According to harmonic transition-state theory on rev-vdW-DF2, the elementary step HCHO* → CH2* + O* on Br-covered Mo(110) with 6.2 preadsorbed Br atoms per nm² (cell cross-section 1.12 nm^2) (remark: this method missed its lab check on clean surfaces' barriers; any barrier to entering the layer is left out) has a log10 of the reaction probability per collision from the gas (300 °C, if the layer doesn't block it) of 0.0.